When a Cl atom (in AlCl2; bonded to Al) of the adsorbed product of the step O-H* + AlCl3 → O-AlCl2* + HCl on amorphous SiO2 bearing 4.1 OH groups per square nanometer (coverage 0.69 per nm²) is calculated with HSE06 ΔSCF on r2SCAN+rVV10 geometries (remark: its lab check passed, but had no case like this; one small patch, and a learned potential made the glass; the surface is metastable, as it has a lower form; the product may have lower forms), the BE(Cl 2p3/2) relative to E_vac of the surface prior to adsorption (single-line experimental calibration) is 204.71 eV.
We ran r2SCAN ΔSCF on r2SCAN+rVV10 geometries on a Cl atom (in Cl3Si; bonded to Si; one of 2 alike) of reacted Si2Cl6 (split into Cl2Si (on Ir), Cl3Si (on Ir) and Cl (on Ir)) on bare Ir(111) (coverage 0.98 per nm²) (remark: its lab check passed, but had no case like this; other products may be lower) and found that its Fermi-referenced Cl 2p3/2 XPS binding energy calibrated to a single measured peak is 198.88 eV.